Calculated properties

MgIn2Se2Te2 (C2) was studied in LDA, where its formation enthalpy equals -0.57 eV atom⁻¹.